{"compound": "PoZn(1 1 0) surface", "space_group": "No. 216", "system": "11.1 Å film", "method": "PBEsol", "electron affinity χ [eV]": 4.0}
{"compound": "rocksalt InTe", "system": "Gd-on-In substitution, 1 in 16", "method": "PBEsol", "remark": "doubtful", "substitutional energy [eV]": -2.1}
{"compound": "Hf2PSe2", "space_group": "No. 166", "system": "freestanding sheet, 3 layers", "method": "HSE06+D3(BJ)", "calculated bandgap energy [eV]": 0.0}
{"compound": "GeKNaO3", "space_group": "No. 33", "system": "neutral O vacancy (site 2 of 3), 48-atom cell", "method": "PBEsol", "calculated width of the largest electronic gap close to EF [eV]": 2.395, "calculated occupied-unoccupied gap [eV]": 2.395}